Simulation summary

Calculations on CsMgAgS2 in Cmme with GGA-PBEsol yield a mean atomic volume of 26.5 Å³/atom.
With optB88-vdW, we obtain for PtIr₂Si₄ in R3̄m (at 3 GPa) an electronic DOS in a window of about ±0.2 eV centered on the Fermi energy of 0.339 states/eV per atom.